Calculated properties

formula, symmetry, method, ε_∞ (r2SCAN), measured
tetragonal KGaTe2, I-42d, r2SCAN, 6.13, -
TbTaO4, C2/c, r2SCAN, 4.31, -
orthorhombic La2ZnO4, Cmce, r2SCAN, 4.70, -
tetragonal Ag2ZnSiTe4, I-42m, r2SCAN, 9.73, -
As2TeSe2, C2/m, r2SCAN, 14.20, -
rhombohedral K4CdAs2, R-3m, r2SCAN, 4.74, -
tetragonal zinc indium telluride, I-4, r2SCAN, 8.73, -
SiAs4Se8, P-4, r2SCAN, 7.18, -
triclinic K2GeSe3, P-1, r2SCAN, 4.16, -
monoclinic Li3LuCl6, C2, r2SCAN, 2.83, -
monoclinic BaSr3Zr4O12, Pm, r2SCAN, 4.31, -
BaZnGaF7, P21/c, r2SCAN, 2.37, -
tetragonal TlInTe2, I4/mcm, r2SCAN, 11.22, -
rhombohedral Zn3InAlO6, R3m, r2SCAN, 3.86, -
orthorhombic Ba3AlAs3, Cmce, r2SCAN, 8.23, -
AgGeSiP3, Cc, r2SCAN, 15.09, -
triclinic Ag4TeS5, P-1, r2SCAN, 10.55, -
Sr2P2S6, P21/c, r2SCAN, 4.53, -
wurtsalt ZnZrN2, P3m1, r2SCAN, 7.91, -
K8NaAg7Bi8Cl40, C2, r2SCAN, 3.30, -
rhombohedral barium titanium oxide, R3m, r2SCAN, 5.24, BaTiO3 (P4mm): electronic permittivity 5.8 (square of refractive index)
tetragonal CuAl2AsSe2, I-4m2, r2SCAN, 7.34, -
hexagonal Ca2CuZn2P3, P63/mmc, r2SCAN, 10.30, -
orthorhombic In2AlN3, Cmc21, r2SCAN, 6.03, -